Simulation summary

| Compound | Symmetry | Method | Remark | Result | measured |
|---|---|---|---|---|---|
| Cs2Ni(NO3)4 | P-1 | HSE06 | - | high-frequency relative permittivity 2.30; index of refraction 1.52; optical birefringence 0.056; R (below Eg) 0.042; electronic polarizability 21.9 Å³ per formula unit | - |
| ScLaGeO5 | #15 | HSE06 | - | high-frequency relative permittivity 3.63; index of refraction 1.91; optical birefringence 0.095; R (below Eg) 0.097; electronic polarizability 12.1 Å³ per formula unit | - |
| OsSbTe | #14 | r2SCAN | - | high-frequency relative permittivity 17.5; ε_ion 8.94; index of refraction 4.19; optical birefringence 0.273; R (below Eg) 0.377; electronic polarizability 13.6 Å³ per formula unit | - |
| Cd5TeS4 | I-4m2 | r²SCAN and r²SCAN+rVV10 | - | high-frequency relative permittivity 6.03; ε_ion 3.53; index of refraction 2.45; optical birefringence 0.034; R (below Eg) 0.177; electronic polarizability 40.0 Å³ per formula unit | - |
| MgGeN2 | #122 | HSE06 | - | high-frequency relative permittivity 4.55; index of refraction 2.13; optical birefringence 0.071; R (below Eg) 0.131; electronic polarizability 6.07 Å³ per formula unit | - |
| Al2Sm2SrO7 | #139 | r2SCAN | - | high-frequency relative permittivity 3.93; ε_ion 15.2; index of refraction 1.98; optical birefringence 0.007; R (below Eg) 0.109; electronic polarizability 16.2 Å³ per formula unit | - |
| β-CdAg2I4 | #121 | HSE06 | - | high-frequency relative permittivity 4.29; index of refraction 2.07; optical birefringence 0.006; R (below Eg) 0.122; electronic polarizability 32.0 Å³ per formula unit | - |
| RhTiAs | #216 | HSE06 | - | high-frequency relative permittivity 15.6; index of refraction 3.95; optical birefringence 0.000; R (below Eg) 0.355; electronic polarizability 9.94 Å³ per formula unit | - |
| CaSO4·2H2O gypsum | - | HSE06 | - | high-frequency relative permittivity 2.35; index of refraction 1.53; optical birefringence 0.015; R (below Eg) 0.044; electronic polarizability 8.85 Å³ per formula unit | refractive index = 1.52 (gypsum, at 589 nm), size of the birefringence = 0.009 (gypsum, approximate value) |
| GaInAg2S4 | #82 | HSE06 | - | high-frequency relative permittivity 5.78; index of refraction 2.40; optical birefringence 0.030; R (below Eg) 0.170; electronic polarizability 27.0 Å³ per formula unit | - |
| Li2PtF6 | P42/mnm | r2SCAN | - | high-frequency relative permittivity 2.57; ε_ion 3.08; index of refraction 1.60; optical birefringence 0.058; R (below Eg) 0.054; electronic polarizability 7.99 Å³ per formula unit | refractive index = 1.566 (single crystal, least principal value) |
| CsCl-type KCl | - | r²SCAN and r²SCAN+rVV10 | - | high-frequency relative permittivity 2.53; ε_ion 4.02; index of refraction 1.59; optical birefringence 0.000; R (below Eg) 0.052; electronic polarizability 4.19 Å³ per formula unit | KCl (rocksalt, Fm-3m): electronic permittivity = 2.17 (long-wavelength electronic); KCl (sylvite): refractive index = 1.49 (at 589 nm, mineral) |
| GaPSe2S2 | #16 | HSE06 | - | high-frequency relative permittivity 4.54; index of refraction 2.13; optical birefringence 0.171; R (below Eg) 0.131; electronic polarizability 20.8 Å³ per formula unit | - |
| AgKCO3 | #54 | r2SCAN | - | high-frequency relative permittivity 3.27; ε_ion 2.87; index of refraction 1.81; optical birefringence 0.048; R (below Eg) 0.083; electronic polarizability 8.84 Å³ per formula unit | - |
| RuBi2O5 | #14 | PBEsol+U | - | high-frequency relative permittivity 9.27; index of refraction 3.04; optical birefringence 0.445; R (below Eg) 0.256; electronic polarizability 20.2 Å³ per formula unit; frequency of the highest polar LO mode 707 cm⁻¹ | - |
| Bi2Te2Se | #11 | r²SCAN and r²SCAN+rVV10 | - | high-frequency relative permittivity 23.9; ε_ion 77.2; index of refraction 4.88; optical birefringence 1.386; R (below Eg) 0.436; electronic polarizability 34.9 Å³ per formula unit | - |
| Ba3SeS2 | #71 | HSE06 | - | high-frequency relative permittivity 4.42; index of refraction 2.10; optical birefringence 0.002; R (below Eg) 0.126; electronic polarizability 25.8 Å³ per formula unit | - |
| FeSr2H6 | #225 | HSE06 | - | high-frequency relative permittivity 3.79; index of refraction 1.95; optical birefringence 0.000; R (below Eg) 0.103; electronic polarizability 11.7 Å³ per formula unit | - |
| LaB2O4F | #61 | HSE06 | - | high-frequency relative permittivity 2.83; index of refraction 1.68; optical birefringence 0.109; R (below Eg) 0.065; electronic polarizability 8.65 Å³ per formula unit | - |
| CuK5As2 | #194 | r²SCAN and r²SCAN+rVV10 | has imaginary modes | high-frequency relative permittivity 5.46; ε_ion 6.24; index of refraction 2.34; optical birefringence 0.443; R (below Eg) 0.160; electronic polarizability 37.2 Å³ per formula unit | - |
| Ca3P2S8 | #164 | HSE06 | - | high-frequency relative permittivity 4.90; index of refraction 2.21; optical birefringence 0.019; R (below Eg) 0.143; electronic polarizability 39.2 Å³ per formula unit | - |
| clinobarylite (Be2BaSi2O7) | - | r2SCAN | - | high-frequency relative permittivity 2.90; ε_ion 6.27; index of refraction 1.70; optical birefringence 0.011; R (below Eg) 0.068; electronic polarizability 12.4 Å³ per formula unit | Be2BaSi2O7 (barylite): size of the birefringence = 0.013 (single crystal); Be2BaSi2O7 (barylite, orthorhombic): refractive index = 1.7 (at 589 nm, single value) |
| CaMn3P4O14 | #14 | r²SCAN+U and HSE06 | - | high-frequency relative permittivity 2.80; ε_ion 6.10; index of refraction 1.67; optical birefringence 0.017; R (below Eg) 0.064; electronic polarizability 23.4 Å³ per formula unit | - |
| Nd(OH)3 | P63/m | HSE06 | - | high-frequency relative permittivity 3.02; index of refraction 1.74; optical birefringence 0.052; R (below Eg) 0.073; electronic polarizability 6.45 Å³ per formula unit | - |
| Ca3Cu2Zn2P4 | P-3m1 | r2SCAN | - | high-frequency relative permittivity 10.6; ε_ion 7.42; index of refraction 3.25; optical birefringence 0.256; R (below Eg) 0.281; electronic polarizability 37.2 Å³ per formula unit | - |
| NaP4N7 | C2/c | r2SCAN | - | high-frequency relative permittivity 3.94; ε_ion 4.51; index of refraction 1.98; optical birefringence 0.059; R (below Eg) 0.109; electronic polarizability 15.6 Å³ per formula unit | - |
| Sn2CsCl5 | #140 | HSE06 | - | high-frequency relative permittivity 3.70; index of refraction 1.92; optical birefringence 0.228; R (below Eg) 0.100; electronic polarizability 27.2 Å³ per formula unit | - |
| Ca3B4H12O3 | #36 | HSE06 | - | high-frequency relative permittivity 2.78; index of refraction 1.67; optical birefringence 0.017; R (below Eg) 0.063; electronic polarizability 18.7 Å³ per formula unit | - |
| RuLi2F6 | #136 | HSE06 | - | high-frequency relative permittivity 2.45; index of refraction 1.57; optical birefringence 0.037; R (below Eg) 0.049; electronic polarizability 7.53 Å³ per formula unit | - |
| Ho2HgO4 | C2/m | r2SCAN | - | high-frequency relative permittivity 4.44; ε_ion 9.04; index of refraction 2.11; optical birefringence 0.147; R (below Eg) 0.127; electronic polarizability 13.0 Å³ per formula unit | - |
| BaTa2O11As2 | #166 | r2SCAN | has imaginary modes | high-frequency relative permittivity 3.60; index of refraction 1.90; optical birefringence 0.083; R (below Eg) 0.096; electronic polarizability 27.5 Å³ per formula unit; frequency of the highest polar LO mode 1076 cm⁻¹ | - |
| Rb3As | P63/mmc | r²SCAN and r²SCAN+rVV10 | - | high-frequency relative permittivity 6.83; ε_ion 6.74; index of refraction 2.61; optical birefringence 0.267; R (below Eg) 0.199; electronic polarizability 26.3 Å³ per formula unit | - |